Simulation summary

cubic BaSrZnSeO6 in F-43m, #216 by MACE-MPA-0+D3(BJ) (machine-learned potential) (remark: doubtful: the cell and its end members may not have kept one structure) -> mixing energy relative to Ba2ZnSeO6 and Sr2ZnSeO6 in the Fm-3m structure 9.558 meV/atom